{"formula": "pristine tungsten (110) substrate", "case": "surface W atom (bonded to 10 W, and to C of the adsorbate; 0.1 Å above the adsorbate-free surface's top heavy atom) beside intact adsorbed 1,3-dimethylimidazol-2-ylidene, at a coverage of 0.88/nm²", "xc": "PBEsol ΔSCF on r2SCAN+rVV10 geometries", "remark": "its lab check passed, but had no case like this", "core-level W 4f7/2 binding energy (from the Fermi level, calibrated to one measured line) [eV]": 31.18, "core-level W 4f7/2 binding-energy shift (relative to the substrate's own line) [eV]": -0.21}
{"formula": "amorphous HfO2 between W(110) electrodes with 6.2 more O per nm²", "case": "mean line of the regular W atoms inside the electrode in a stack", "xc": "LAK ΔSCF on r2SCAN geometries", "remark": "one small model of the interface; the stack has a lower, rebuilt form", "core-level W 4f7/2 binding energy (from the Fermi level, calibrated to one measured line) [eV]": 31.16}